LiCrPBr (P3m1) by PBE (remark: doubtful: it includes the strain energy of another functional's geometry) => formation energy -0.64 eV per atom
(010)-oriented FeNiSi2 surface (Pmn2_1), 5.3 Å thick film by LDA (remark: doubtful) => calculated band gap 0.00 eV
(100)-oriented In4AlP4Sb surface (I-4), 14.0 Å thick film by PBEsol => surface energy 0.83 J/m²
Ta2O5 (Cmmm), (010) surface, 6.6 Å film by PBE => ionization potential 5.62 eV
germanium carbide (GeC) (R-3m) by PBE => volume 12.7 Å³ per atom
Sn2PtSSe5 (Cm) by r2SCAN => hole mass (harmonic mean over directions) 0.416 m_e
CdSnSb2 (P3m1) by PBEsol => elastic Debye temperature 142.7 K
titanium orthosilicate (TiSiO4) (Pmc2_1), (010) face, 15.3 Å thick film by SevenNet-l3i5 (machine-learned potential) => surface energy 1.21 J/m²
zinc-blende GaN (F-43m), (110) surface, 11.2 Å film by BLYP => electron affinity 4.24 eV [measured: GaN (wurtzite, P63mc): electron affinity 4.1 eV (298 K)]
Ga2InN3 (P3m1), mercury replacing indium, substitution level 1/4 by MACE-MPA-0 (machine-learned potential) => substitution energy 3.01 eV
WSnTe2Se2 (P-1) by PBEsol (remark: doubtful: the cell and its end members may not have kept one structure) => energy of mixing from WSnTe4 and WSnSe4 in the Imma structure 1.219 meV/atom
cadmium(II) telluride (CdTe) (R3m), chlorine replacing tellurium, 25% Cl doping, +1% biaxial strain in the (111) plane by PBEsol => lattice constant a 4.621 Å, lattice constant c 11.10 Å, mean distance from the doped site to its 4 nearest neighbours 2.785 Å, change in volume per atom -0.740 %